trigonal TiPtSe2Te2 [P3m1], nanosheet, thickness 1 layer by PBE → density of states N(E) averaged over approximately EF ± 0.2 eV 0.378 states/eV per atom
rhombohedral Ni2O3 [R-3c], (0001) face, slab thickness = 6.6 Å by r2SCAN → EA 5.53 eV
trigonal ordered W0.5Mo0.5PCl [P3m1], neutral vacant phosphorus site (Va_{P}) (next to 3 Mo), 24-atom supercell, referenced to the pure elements by LDA (remark: doubtful: it includes the strain energy of another functional's geometry) → E_f 2.55 eV
triclinic NbOI2 [P1], neutral vacant oxygen site (Va_{O}), 32-atom host supercell by PBE+D3(BJ) (remark: doubtful) → total magnetization of the cell 0.310 Bohr magnetons, largest local magnetic moment (spin contribution) 0.040 Bohr magnetons
tetragonal ordered Cs0.5Rb0.5 [P4/mmm], (100) face, slab thickness = 7.0 Å by PBE → density of states N(E) averaged over approximately EF ± 0.2 eV 1.135 states/eV per atom
BaSrZrSnO6 [I-4] by PBEsol → ΔE_mix vs. I4/m Sr2ZrSnO6 and I4/m Ba2ZrSnO6 7.730 meV/atom
Rb [Im-3m], Cs substituting for Rb, 1 in 32 by r2SCAN → cell parameter a 5.760 Å, ⟨dNN⟩ (dopant site, 8-fold coordination) 5.070 Å, change in cell volume per atom 0.748 %
GeSi5N8 [I-4], neutral Ge-on-Si antisite (site 2 of 2), 28-atom cell by GFN1-xTB (tight binding) → computed largest energy gap near the Fermi level 3.739 eV, computed HOMO-LUMO energy gap ΔEHL 3.739 eV